- tungsten sulfide WS2 (P6_3/mmc), +1.5% biaxial strain parallel to (0001): PBE+D3(BJ) strain along the (0001) plane normal -0.472 %
- bütschliite K2CaC2O6, -0.5% biaxial strain parallel to (0001): PBE strain along the (0001) plane normal 0.508 %
- GeBiSbTe4 (R3m), -1.6% biaxial strain parallel to (0001): rVV10 strain along the (0001) plane normal 1.667 %
- Co-Ni compound CoNi3 (R-3m), -1.5% biaxial strain parallel to (0001): PBEsol strain along the (0001) plane normal 0.824 %
- BiI3 (P-3), +3.6% biaxial strain in the (0001) plane: PBE+D3(BJ) strain along the (0001) plane normal -1.347 %
- lanthanum scandium aluminum oxide La2ScAlO6 (R-3), -1.6% biaxial strain parallel to (0001): PBEsol strain along the (0001) plane normal 1.202 %
- A-type Nd2O3, +1.5% biaxial strain parallel to (0001): PBEsol strain along the (0001) plane normal -0.807 %
- alpha-NaAlO2 (R-3m), +1.2% biaxial strain parallel to (0001): PBE strain along the (0001) plane normal -0.364 %
- hafnium zirconium niobium sulfide HfZrNbS6 (P3m1), +1.2% biaxial strain parallel to (0001): PBE+D3(BJ) strain along the (0001) plane normal -0.426 %
- ordered Cd0.625Zn0.375S0.125Se0.875 (R3m), -1.2% biaxial strain parallel to (0001): PBEsol strain along the (0001) plane normal 1.014 %
- lanthanum platinum boride LaPt3B (P6/mmm), +1.6% biaxial strain parallel to (0001): r²SCAN strain along the (0001) plane normal -3.003 %
- ordered Cd0.5Hg0.5S (R3m), -2.4% biaxial strain parallel to (0001): r²SCAN strain along the (0001) plane normal 2.305 %
- strontium copper arsenide SrCu4As2 (R-3m), -1% biaxial strain parallel to (0001): r²SCAN strain along the (0001) plane normal 0.687 %
- Li2GeTeO6 (R3), +1% biaxial strain parallel to (0001): PBE strain along the (0001) plane normal -0.586 %
- TaVSn2S6TeSe (P3m1), +2.4% biaxial strain parallel to (0001): rVV10 strain along the (0001) plane normal -1.804 %
- SnSi3C4 (P3m1), -1.5% biaxial strain in the (0001) plane: PBEsol strain along the (0001) plane normal 0.396 %
- ordered AlP0.5Sb0.5 (R3m), -1% biaxial strain parallel to (0001): PBEsol strain along the (0001) plane normal 0.538 %
- ordered Mg0.5Zn0.5Se (P3m1), -0.8% biaxial strain parallel to (0001): PBEsol strain along the (0001) plane normal 0.615 %
- Cu6In3Al2GaO12 (P-31m), +1% biaxial strain parallel to (0001): PBE (remark: doubtful) strain along the (0001) plane normal -0.501 %
- ordered Na0.75Li0.25Cl0.75I0.25 (R3m), -1% biaxial strain parallel to (0001): PBEsol strain along the (0001) plane normal 0.801 %
- BiRu2AsO6 (R3), -1% biaxial strain parallel to (0001): PBEsol strain along the (0001) plane normal 1.321 %
- ordered Cd0.5Zn0.5O (P3m1), +4.5% biaxial strain parallel to (0001): PBE strain along the (0001) plane normal -4.594 %
- tungsten cobalt nickel silicide WCo2Ni2Si7 (R3m), -1% biaxial strain parallel to (0001): PBEsol strain along the (0001) plane normal 0.769 %
- K2BiAsSnS6 (P3), +3% biaxial strain parallel to (0001): r²SCAN strain along the (0001) plane normal -1.232 %